Simulation summary

Formula; Symmetry; Functional; E_mix (ref. Li₂SnI₄ and Li₂PbI₄, both C2/m) [meV/atom]
Li4SnPbI8; P-1; PBEsol; 0.139